TaCaBaN₃ (space group Cmcm) by DFT-r2SCAN -> hole effective mass along the c axis 0.47 m_e, effective mass of holes in the a direction 0.83 m_e, m*h,b 4.8 m_e
CoNi9Pt2 (space group P4/mmm) by DFT-r2SCAN -> net spin moment 0.81 Bohr magnetons per atom